Simulation summary

Task: estimate the DD-PBE0 on HSE06 geometries result for interstitial O next to interstitial O in HfO2 [Pca21] (charge +1, spin 1/2, about C1 symmetry) (remark: this charge is never the stable one; the electron may be partly the host's own).
Answer: spin population summed over all Hf atoms -0.01 electrons and spin population summed over all O atoms 1.01 electrons

Task: estimate the DD-PBE0 on HSE06 geometries result for a Sr-for-Hf substitution paired with a W-for-Hf substitution in ZrHfO4 [Pc] (ferroelectric orthorhombic phase with alternating (001) planes of Hf and Zr, q = +1, S = 1/2, near-C1 symmetry) (remark: this charge is never the stable one).
Answer: spin population summed over all Hf atoms -0.02 electrons, spin population summed over all O atoms 1.00 electrons, spin population summed over all Sr atoms 0.02 electrons, spin population summed over all W atoms 0.00 electrons and spin population summed over all Zr atoms -0.01 electrons

Task: estimate the PBEsol on HSE06 geometries result for P on Si's site next to a vacancy of O in HfSiO4 [I41/amd] (charge 0, spin 1/2, about Cs symmetry) (remark: this charge is never the stable one).
Answer: spin population summed over all Hf atoms 0.56 electrons, spin population summed over all O atoms 0.28 electrons, spin population summed over all P atoms 0.14 electrons and spin population summed over all Si atoms 0.02 electrons